Computed values

1. non-crystalline In–Ga–Zn oxide with [In]:[Ga]:[Zn] = 5:1:6, O atom (bonded to 3 In and 1 Zn at 2.08 to 2.27 Å), quenched structure 3, no defects: HSE06 on r2SCAN geometries (remark: such values missed their lab check; a learned potential made the glass) ¹⁷O quadrupole coupling C_Q (eQV_zz/h) 2.19 MHz
2. low-density non-crystalline InGaZnO₄ (mass density 4.75 g/cm³), 9 non-hydroxyl O atoms (those within 4 Å of the defect) at interstitial H (charge -1; as a hydroxyl; nearest metals Zn at 2.5 Å, In at 2.9 Å, Ga at 3.3 Å, Ga at 3.4 Å and Zn at 3.6 Å): r²SCAN (remark: not checked against measurements; a learned potential made the glass; it may ionize in a larger cell; metals trap two of the electrons, and in HSE06 such forms are almost never as stable as charge +1; without the cell's charged background, about 0.2 eV higher per unit of positive charge) mean O 1s ΔBE (initial state, same atoms, defective minus defect-free) -0.04 eV
3. the second transition state in the aqueous cleavage of the Si-Si bond of SiH-Si under the dimer of a nine-atom cage cut from Si(100) and capped with H (a cluster model of silicon) by OH⁻, 3 further explicit waters, etchant at 1 mol/L, associative path; at this point: Si-Si breaks: B3LYP-D4/C-PCM length of the Si–Si bond to the leaving group 3.049 Å, magnitude of the imaginary vibrational frequency 67 1/cm
4. the reaction ScBr3* + AlI2* → AlBrI2* + ScBr2* on Al/Sc-terminated Al3Sc(111): harmonic transition-state theory on optB88-vdW//rev-vdW-DF2 (remark: the same calculation in rev-vdW-DF2 missed its lab check on barriers; the barrier may be too low, as DFT didn't follow the whole path) 200 °C forward rate constant per site at unit coverages, log10(k/s⁻¹) 5.3, 300 °C forward rate constant per site at unit coverages, log10(k/s⁻¹) 6.7, 400 °C forward rate constant per site at unit coverages, log10(k/s⁻¹) 7.8, base-10 logarithm of the per-site reverse rate constant in s⁻¹ at 300 °C and unit coverages 13.1
5. non-crystalline In–Ga–Zn oxide with [In]:[Ga]:[Zn] = 2:1:2, Zn atom (neighbours O at 1.93, 1.97, 2.04 and 2.04 Å; nearest metal Zn at 2.97 Å; 3.81 Å from the defect) at an O vacancy (charge +2; the missing O was bonded to 2 Ga and 1 Zn; nearest metals Zn at 2.1 Å, Ga at 2.3 Å, Ga at 2.8 Å, Zn at 3.1 Å and In at 3.1 Å): HSE06 on r2SCAN geometries (remark: such values missed their lab check; a learned potential made the glass) ⁶⁷Zn C_Q -19.0 MHz, asymmetry parameter η of the electric field gradient tensor 0.30
6. non-symmetric 59° grain boundary on (3̄ 1 7)_1/(0 0 1̄)_2 in NiSi of the MnP type: LAK + Landauer transport (remark: the same calculation in r2SCAN missed its lab check on pure metals' clean boundaries; a lower structure may exist) Sharvin-corrected specific resistance 2.93 fΩ m², mean probability of electron backscattering into the (3̄ 1 7) grain for incidence from that grain 63.1 %, mean probability of electron backscattering into the (0 0 1̄) grain for incidence from that grain 58.8 %, Landauer conductance per unit area 0.2083 ×10¹⁵ S/m²
7. Hf₀.₅Zr₀.₅O₂ in the tetragonal P42/nmc structure with Ga replacing 6.25% of the cations, charge-balanced by vacancies on 1.56% of the O sites, zero stress, one Hf₁₅Zr₁₅Ga₂O₆₃ special quasirandom structure (SQS): r²SCAN (remark: the same calculation in r2SCAN+rVV10 missed its lab check; the tetragonal cell has distorted in this method) relative energy with respect to the ferroelectric Pca2_1 phase 14.7 meV per formula unit
8. Cu (Fm3̄m), I interstitial migration, in its equilibrium configuration I kicks out a host Cu atom and occupies its site: r2SCAN+rVV10 + harmonic transition-state theory on rescaled r2SCAN geometries and vibrations (remark: not checked against measurements; the small cell strains the interstitial, raising its energy; the small cell strains the saddle, raising its energy; most of the impurity would be trapped at vacancies, so a measured diffusivity would be lower) log10 of the diffusion coefficient in m²/s at 100 °C -21.4, log10 of the diffusion coefficient in m²/s at 400 °C -15.2, log10 of the diffusion coefficient in m²/s at 800 °C -12.3, effective activation energy of diffusivity, −kB d(ln D)/d(1/T), at 400 °C 1.03 eV, log₁₀ of the diffusivity prefactor in m²/s at 400 °C -7.5
9. clean Si(001)-2×1, reaction H2S(g) → SH* + H* (dissociative adsorption) at the two atoms of one dimer (bare Si and bare Si), 2.36 nm² cell: transition-state theory on RPBE//r2SCAN+rVV10 (remark: r2SCAN+rVV10 missed its lab check on barriers) log₁₀ of the first-order rate constant for reaction from the adsorbed state, in s⁻¹, at 400 °C 11.6, log₁₀ of the first-order rate constant for reaction from the adsorbed state, in s⁻¹, at 600 °C 11.8, log₁₀ of the first-order rate constant for reaction from the adsorbed state, in s⁻¹, at 800 °C 12.0, log₁₀ of the first-order rate constant for reaction from the adsorbed state, in s⁻¹, at 1000 °C 12.1
10. gaseous RuO3F2, name: difluorotrioxoruthenium: binary-encounter-Bethe (BEB) theory on Hartree-Fock orbitals with an ωB97M-V threshold (remark: not checked against measurements; its ionization threshold is unsure; Hartree-Fock's electronic state may differ from DFT's; spin-contaminated) ⟨σ_ion v⟩ for Maxwellian electrons at kT_e = 2 eV 1.4e-17 m³/s, ⟨σ_ion v⟩ for Maxwellian electrons at kT_e = 3 eV 2.7e-16 m³/s, ⟨σ_ion v⟩ for Maxwellian electrons at kT_e = 5 eV 3.5e-15 m³/s, ⟨σ_ion v⟩ for Maxwellian electrons at kT_e = 10 eV 3.1e-14 m³/s
11. gaseous MoOCl(NEt2), name: chloro(diethylamido)oxomolybdenum: ωB97M-V//ωB97X-D3(BJ) (remark: the singlet is spin-contaminated, so the true gap may differ much; a ground state's spin is unsure) singlet–triplet splitting ΔEST (singlet minus triplet, no ZPE) 0.07 eV
12. pair of neutral Xe and Tl atoms in vacuum, lowest unrestricted SCF solution located: scalar-relativistic r2SCAN expectation value of S² at a separation of 2.6 Å 0.75, expectation value of S² at a separation of 2.8 Å 0.75, expectation value of S² at a separation of 3 Å 0.75, expectation value of S² at a separation of 3.25 Å 0.75, expectation value of S² at a separation of 3.5 Å 0.75
13. layered hexagonal (held flat) AlN with La on 8.33% of the cation sites, clamped to the wurtzite phase's (0001) plane at -2% biaxial strain, one quasi-random Al44La4N48 cell: LDA (remark: not checked against measurements) total energy difference with respect to the wurtzite-phase film 542.3 meV per formula unit
14. initially bare Ni(100), after adsorbing 4.2 S per nm², 0.96 nm² cell: r2SCAN+rVV10 average Bader charge, before surface modification, on surface Ni atoms that receive 1 added S -0.01 e, avg. Bader partial charge, surface Ni carrying 1 added S, after modification 0.13 e, mean d(Ni–Ni) of intact back bonds, pre-modification, surface Ni receiving 1 added S 2.428 Å, ⟨d(Ni–Ni)⟩ of the intact back bonds after modification for surface Ni bonded to 1 of the added S atoms 2.446 Å
15. Bi adatom on a free-standing 1H-MoSe₂ monolayer containing a single top-layer Se vacancy, adsorbed from below: r2SCAN+rVV10 (remark: this method missed its lab check) atom height above the monolayer mid-plane -4.70 Å
16. H⁺-consuming complexation of aqueous [Zr(OH)₄(H₂O)₂] by CH₃O₃S⁻ yielding [Zr(CH₃O₃S)(OH)₃(H₂O)₂] and H₂O, ligand, in any protonation state: methanesulfonate: ωB97M-V/SMD//B3LYP-D4 with 12 explicit outer waters (remark: not checked against measurements, and ωB97M-V/SMD's mean absolute error on binding constants is 1.8 log units) common logarithm of the reaction equilibrium constant at 25 °C 5.1, ΔG° of reaction at 25 °C -28.9 kJ/mol
17. rock-salt Al₀.₈₃Sc₀.₁₇N doped with 4.17 at.% La (cation basis), zero stress, one Al₃₈Sc₈La₂N₄₈ special quasirandom structure (SQS): PBEsol (remark: the same calculation in r2SCAN+rVV10 missed its lab check) relative energy (wurtzite phase = 0) 234.0 meV per formula unit
18. a free-standing (101) film of 5 cation layers cut from tetragonal (P42/nmc) HfO2, indexed on a 3.6 × 3.6 × 5.2 Å cell, with 2 × (O replaced by NH) on each face per 45 Å² cell: r2SCAN+rVV10 (remark: not checked against measurements; it may have no barrier to the lower form; only metastable) avg. M–NH bond length (surface NH, bound to 3 cations) 2.32 Å, ⟨q_Bader⟩ of μ_3-NH at the surface -1.24 e, average bond length of 3-fold coordinated surface O 2.19 Å, mean net Bader charge of surface O coordinated to 3 metal atoms -1.35 e, average bond length of 4-fold coordinated surface O 2.20 Å, mean net Bader charge of surface O coordinated to 4 metal atoms -1.34 e
19. reaction Ru(EtCp)(dmpd)* → Ru(EtCp)* + dmpd* on Ru(0001) precovered with 10.1 H per nm², 1.59 nm² cell, dmpd: 2,4-dimethylpentadienyl: optB88-vdW//rev-vdW-DF2 (remark: the same calculation in rev-vdW-DF2 missed its lab check on clean surfaces' barriers; the search may have missed a lower arrangement of the layer; any barrier to entering the layer is left out; only an estimate, as no saddle converged; further bonds break past the saddle) transition-state level on the energy profile, with the gas-phase reactant as zero -0.63 eV
20. Ir(CH2CHCHCH2)Cp/O₂ thermal ALD process for Ir on Ir(111), doses: 10 Pa for 2 s then 100 Pa for 10 s, with 5 s purges: a mean-field microkinetic model on optB88-vdW//rev-vdW-DF2 (worse than guessing on published processes) (remark: this model missed its lab check; the model has no sink for the precursor's carbon, so any that stays limits growth; self-limited growth) net per-cycle Ir growth at 300 °C 1.9 atoms/nm²
21. rutile TiO2 with 1 Ga for Ti and 1 Sb for Ti in 8 formula units, lowest arrangement found, stress-free, space group Imm2, the ideal rutile cell's axes a ≤ b: PBEsol on r2SCAN+rVV10 geometries (remark: not checked against measurements) mean Born effective charge Z*aa of Ti 5.83 e, mean Born charge of titanium in the b direction 5.83 e, mean cc component of the Born effective charge tensor of Ti 7.17 e, mean Born effective charge Z*aa of Sb 5.84 e, mean Born charge of antimony in the b direction 5.84 e, mean cc component of the Born effective charge tensor of Sb 5.28 e
22. non-crystalline In–Ga–Zn oxide with [In]:[Ga]:[Zn] = 2:1:1, Ga atom (bonded to 6 O; 3.79 Å from the defect) at interstitial H (charge +1; as a hydroxyl; nearest metals Zn at 2.2 Å, Ga at 2.4 Å, Zn at 2.4 Å, In at 2.6 Å and In at 2.8 Å): LAK on r2SCAN geometries (remark: such values missed their lab check; a learned potential made the glass) ⁷¹Ga C_Q 9.1 MHz
23. the reaction 2 Co(Me-amd)2(g) + SiH2Cl2(g) → Co2Si(s) + 2 HMe-amd(g) + 2 CH3NCNCH3(g) + C2H4(g) + 2 HCl(g), HMe-amd: N,N'-dimethylacetamidine, Me-amd: N,N'-dimethylacetamidinate: rev-vdW-DF2 (remark: this method missed its lab check, putting depositions too far uphill) reaction energy without zero-point or thermal corrections 0.85 eV, Gibbs free energy of reaction at 200 °C and 1 bar partial pressure of each gas -1.93 eV, Gibbs free energy of reaction at 300 °C and 1 bar partial pressure of each gas -2.47 eV, Gibbs free energy of reaction at 400 °C and 1 bar partial pressure of each gas -3.01 eV
24. the aqueous half-reaction [MoOF(OH)2(H2O)2] + H⁺ + e⁻ ⇌ [MoF(OH)3(H2O)2]: PBE0-D3(BJ)/SMD//B3LYP-D4 with no outer waters (remark: the same calculation in ωB97M-V/SMD missed its lab check; the method's mean absolute error on like measurements is 0.38 V) standard reduction potential vs. SHE -0.34 V
25. Mg and Ti co-doped wurtzite GaN (25% and 25% of cation sites, respectively), zero stress, one Ga₂₄Mg₁₂Ti₁₂N₄₈ special quasirandom structure (SQS): r2SCAN+rVV10 average Born dynamical charge of Ga transverse to the c axis 2.77 e, mean Born dynamical charge of Ga along [0001] or [001] (c axis) 2.88 e, average Born dynamical charge of Mg transverse to the c axis 1.96 e, mean Born dynamical charge of Mg along [0001] or [001] (c axis) 2.10 e, average Born dynamical charge of Ti transverse to the c axis 3.49 e, mean Born dynamical charge of Ti along [0001] or [001] (c axis) 3.71 e
26. non-crystalline In–Ga–Zn oxide with [In]:[Ga]:[Zn] = 2:1:3, O atom (bonded to 2 In and 1 Zn; 1.54 Å from the defect) at interstitial H (charge +1; as a hydroxyl; nearest metals Zn at 2.4 Å, Zn at 2.4 Å, In at 2.7 Å, In at 2.8 Å and In at 2.8 Å): HSE06 on r2SCAN geometries (remark: such values missed their lab check; a learned potential made the glass) ¹⁷O quadrupole coupling C_Q (eQV_zz/h) 4.40 MHz
27. Gd substituting for Zr at the 180° domain wall on (100) in ferroelectric orthorhombic (Pca2_1) ZrO₂, with the tetragonal pattern reversed and the polar layers in register, charge -1, defect at (0, 0, 0) of the non-polar parent's cell, one defect per 51 Å² of wall, wall moving with oxygen crossing the cation plane: HSE06 on r2SCAN+rVV10 geometries (remark: not checked against measurements; uncorrected for its images' field, which can attract the wall) domain-wall step barrier through the defect, easier direction 0.026 eV, barrier to the wall stepping through the defect in the less favourable direction 0.218 eV, overall DW propagation barrier across the defect site (easier direction) 0.285 eV, overall migration barrier of the domain wall past the defect in the harder direction 0.285 eV
28. 8-formula-unit CaTiO₃ perovskite supercell with 3 Sn substituted for Ti, one stress-free quasi-random supercell, space group: P1, pseudocubic axes: a ≤ b ≤ c, single domain, temperature: 0 K, strain: fixed: r2SCAN+rVV10 with PBEsol's Born charges and ε∞ (remark: this method missed its lab check; the cell is polar, so this may be a frozen ferroelectric's response; r2SCAN+rVV10 overestimates undoped CaTiO3's permittivity) lowest principal static k-value 36.2, intermediate principal value of the static permittivity tensor 74.9, static dielectric constant εs (largest principal component) 131
29. the gas-phase dissociation SiF3(SMe) → SiF2(SMe) + F: CCSD(T)//ωB97X-D3(BJ) (remark: not checked against measurements) bond dissociation energy (BDE) at 0 K 6.93 eV
30. dissociation of adsorbed MoF₅ into adsorbed MoF₄ and F on Mo/N-terminated β-Mo₂N(001): r2SCAN+rVV10//rev-vdW-DF2 (remark: this method puts whole depositions too far uphill; may include the slab's own magnetism) energy of reaction with all species adsorbed separately -0.32 eV
31. gas-phase ion-pair formation e⁻ + AsMe2(NHMe) → AsMe(NHMe)⁺ + CH3⁻ + e⁻: PBE0-D3(BJ)//ωB97X-D3(BJ) (remark: not checked against measurements) thermochemical threshold Eth(0 K) 9.19 eV
32. P at the Rh/SiO₂ coincidence phase boundary, (111) plane of Rh against the O-terminated (0001) plane of α-quartz SiO₂, one solute atom per 0.81 nm², with SiO₂ strained -1.5% and -1.5% to fit a 13:4 surface-cell match at 13.9° rotation: r²SCAN (remark: not checked against measurements; an idealized interface, with no sites tried inside the SiO2; a lower, rearranged form isn't counted; the host has moments that may be an artifact; the fracture surfaces are metastable; the bare oxygen-rich face may have a lower form) E_seg,FS (solute, bulk Rh substitutional site to Rh fracture surface, negative if bound) -2.37 eV